When the (100) surface of RaPo3 (P4/mbm) (16.5 Å film) is calculated with DFT-PBEsol, the CBM depth below vacuum is 4.0 eV.

We ran hybrid DFT (HSE06) on the (100) surface of NaAgF2 (C2/m) (13.6 Å film) and found that its CBM depth below vacuum is 3.2 eV.

When Sb substituting for Te in a sheet of Li2TeI6 (1 in 7) is calculated with hybrid DFT (HSE06), the CBM depth below vacuum is 5.9 eV.

When the (010) surface of YWN3 (Ama2) (7.2 Å film) is calculated with DFT (r2SCAN), the CBM depth below vacuum is 2.8 eV.

When a 2D form of molybdenum dichloride dioxide (Cc) (1 layer) is calculated with DFT (LDA), the CBM depth below vacuum is 5.8 eV.

We ran DFT (r2SCAN) on the (110) surface of Ag2SnTe3 (Cmc2_1) (20.2 Å film) and found that its CBM depth below vacuum is 4.5 eV.

We ran HSE12s on the (110) surface of Sr2AgBi (Fm-3m) (11.2 Å film) and found that its CBM depth below vacuum is 2.8 eV.

When a 2D form of GaAlS3 (Cmc2_1) (1 layer) is calculated with TASK, the CBM depth below vacuum is 3.0 eV.

When the (110) surface of CaGaI3 (C2/m) (6.5 Å film) is calculated with DFT (LDA), the CBM depth below vacuum is 3.2 eV.

When the (110) surface of Be2SeTe (I-42d) (11.4 Å film) is calculated with DFT (r2SCAN), the CBM depth below vacuum is 3.4 eV.

We ran hybrid DFT (HSE06) on the (110) surface of BaCa3Ge2 (Pmc2_1) (13.0 Å film) and found that its CBM depth below vacuum is 1.9 eV.

We ran BEEF-vdW on the (100) surface of In3N2P (Imm2) (7.4 Å film) and found that its CBM depth below vacuum is 4.7 eV.

When the (010) surface of wolframite indium niobate (5.8 Å film) is calculated with HSE03, the CBM depth below vacuum is 3.6 eV.

We ran MS-PBEl on a 2D form of Mo2SeTe3 (P2/m) (4 layers) and found that its CBM depth below vacuum is 4.1 eV.

We ran r²SCAN+rVV10 on a 2D form of InSbSeTe2 (R-3m) (1 layer) (remark: doubtful) and found that its CBM depth below vacuum is 4.9 eV.

When a 2D form of Bi2Sb2S3Te3 (P2/m) (3 layers) is calculated with rVV10, the CBM depth below vacuum is 5.1 eV.